Simulation summary

Compound & System & Method & Permanent dipole moment [D] \\
\hline
gaseous Ir(HCOO)(chd) & chd: 1,3-cyclohexadiene & ωB97X-D3(BJ) & 1.64 \\